First-principles data

At the HSE level, CsSbSe2 (C2/c) shows a calculated band-gap energy of 2.22 eV. According to r²SCAN, UB (Cmcm) has a net magnetic moment μ of 0.00 μB per atom. According to r2SCANh, Ba2LuBiO6 (R-3) has a volume per atom of 15.4 Å^3/atom. At the HSEsol level, YAgTe2 (R-3m) shows a net magnetic moment μ of 0.00 μB per atom. At the r²SCAN level, Pd2PbSn3 (Fmm2) shows a net magnetic moment μ of 0.00 μB per atom. At the PBE0 level, BaPbF4 (P21/m) (no spin) shows a calculated direct gap E_g^dir of 7.17 eV and a ρ of 6.72 g/cm³. According to r²SCAN, CrH3TeO6 (R3) has a heat of formation of -1.30 eV atom⁻¹. According to r²SCAN, Rb5BiO5 (P1) has a ρ of 4.80 g/cm³, an energy relative to the most stable decomposition products of -6 meV per atom and a crystal binding energy relative to isolated atoms of 3.19 eV atom⁻¹. According to r2SCANh, Ba3MgTiSiO8 (Cm) has a calculated band-gap energy of 6.07 eV. According to HSE, Lu2O3 (R-3c) has a net magnetic moment μ of 0.00 μB per atom. At the GGA-PBE level, CrSF (Imma) shows a volume per atom of 16.7 Å^3/atom. At the HSE level, dicalcium aluminate (Pbam) shows a calculated direct gap E_g^dir of 5.33 eV. According to r2SCAN+U, Al7CrO10(OH)4 (P1) has a largest atom-resolved magnetic moment of 2.43 Bohr magnetons, a net magnetization of 0.00 T and an E(lowest non-FM order) − E(FM) of -1 meV per magnetic atom. According to r²SCAN, Ca2FeN2 (Ibam) has a largest atom-resolved magnetic moment of 3.07 Bohr magnetons, a net magnetization of 0.00 T and an E(lowest non-FM order) − E(FM) of -7 meV per magnetic atom. According to r2SCAN+rVV10, GdIrZn3Ga (Cmcm) (remark: the magnetic order is undecided) has a largest atom-resolved magnetic moment of 7.10 Bohr magnetons, a net magnetization of 0.00 T, an unsigned degree of spin polarisation at E_F of 0.0 % and an E(lowest non-FM order) − E(FM) of -1 meV per magnetic atom. According to r²SCAN, CsTlF3 (Fm-3m) has a ρ of 5.97 g/cm³, an energy relative to the most stable decomposition products of -2 meV per atom and a crystal binding energy relative to isolated atoms of 3.52 eV atom⁻¹.